Task: estimate the rev-vdW-DF2//r²SCAN+rVV10 result for the reaction OH* → O* + H* (ligand's decomposition on a metal; following H2O → OH* + H) on clean iridium (111) surface (1.02 nm² supercell) (remark: not checked against measurements).
Answer: reaction energy ΔE -0.22 eV

Q: What does r²SCAN+rVV10 give for the reaction RuCp2 → C10H9Ru* + H* (by C-H scission; RuCp2 = bis(cyclopentadienyl)ruthenium) at a full inhibitor layer of bis(dimethylamino)dimethylsilane (bound by SiMe2(NMe2)2 → SiC6H17N2* + ½ H2; 1.9 per nm²), less one molecule per cell, on clean (0001) surface of ruthenium (surface cell area 1.57 nm²) (remark: not checked against measurements)?
A: The ΔE_rxn (separated reactants → adsorbed products) is -1.80 eV.